DD-PBE0 on HSE06 geometries gives a Ge–N defect pair (Ge_In–N_O) in bixbyite diindium trioxide (charge +1, spin 1/2, on the In site with 6 O at a mean 2.18 Å, about C1 symmetry, nucleus: In with 5 O at 2.14 to 2.22 Å and 1 N at 2.21 Å, 2.21 Å from the atom with the most spin) (remark: this charge is never the stable one; the isotropic part lacks core polarization) an indium-115 isotropic HFC constant of -155 MHz and an axial component of the ¹¹⁵In hyperfine tensor, (A∥ − a_iso)/2 of -0.97 MHz. unimolecular rate theory on ωB97M-V//PBE0-D3(BJ) predicts that gaseous MoCl4 (10 Pa in 100 Pa of N2) (remark: this method missed its lab check on main-group rates) has a log₁₀ k_uni,tot (s⁻¹), upper bound for one-step decomposition at T = 100 °C of -28.2, a log₁₀ k_uni,tot (s⁻¹), upper bound for one-step decomposition at T = 200 °C of -19.1, a log₁₀ k_uni,tot (s⁻¹), upper bound for one-step decomposition at T = 300 °C of -13.3, a log₁₀ k_uni,tot (s⁻¹), upper bound for one-step decomposition at T = 400 °C of -9.4 and a temperature at which the upper bound on the total single-step unimolecular decomposition rate constant reaches 0.01 s⁻¹ of 755 °C. r2SCAN+rVV10 gives the reaction hexyne → C6H10* (in which the surface's Si-Si bond parts; hexyne = 3-hexyne) on Si(100) (2×1) reconstructed surface with every dimer atom capped by one H (1.18 nm² cell) (remark: not checked against measurements) an energy change of reaction from isolated reactants to adsorbed products of -1.90 eV. PBE0-D3(BJ)//ωB97X-D3(BJ) gives the gas-phase ion-pair formation e⁻ + NiCl2(NHMe2) → NiCl(NHMe2)⁺ + Cl⁻ + e⁻ (remark: not checked against measurements) a thermochemical threshold at 0 K of 7.39 eV.